formula & space group & case & functional & remark & result \\
\hline
FePt2Zn & P4/mmm & - & SevenNet-0 (machine-learned potential) & - & min. optical phonon freq. at Γ (imag. as negative) 54.80 cm⁻¹ \\
Mg6GaO8 & No. 225 & neutral V_O (5-fold site), vs. pure elements, 30 atoms/cell & vdW-DF-C09 & doubtful: it includes the strain energy of another functional's geometry & defect formation energy 1.56 eV \\